Computed values

formula; space group; system; method; result; expt.
Bi2Pb2Te5; Cm; -; GGA-PBEsol; "cell parameter a 14.07 Å; unit-cell edge length b 6.317 Å; unit-cell edge length c 9.929 Å; crystal density 7.787 g/cm^3; mean nearest-neighbour (NN) spacing 3.067 Å; interaxial angle β in the conventional cell 134.7 °"; Bi2Pb2Te5 (Pb2Bi2Se5 type, P-3m1): density 8.1 g/cm³ (film, from lattice parameters, electron diffraction)
Ta2Al3C4; P63/mmc; at 10 GPa; SCAN; calculated band-gap energy 0.00 eV; -